First-principles data

Q: What does r²SCAN with HSE06 band edges give for Cr on Cu's site in Y3CuSiS7 (space group P63) (remark: further charges may be stable)?
A: The number of unpaired electrons per defect of charge +2 is 3, the number of unpaired electrons per defect of charge +1 is 4 and the number of unpaired electrons per defect of charge 0 is 5.

Task: estimate the DFT-r2SCAN result for a dilute Fe solute in C$_8$TaTi$_7$ (space group Fm$\bar{3}$m) (remark: it replaces Ta; with a chemical potential of -1.95 eV for the replaced atom).
Answer: solution energy relative to the elemental solute 2.07 eV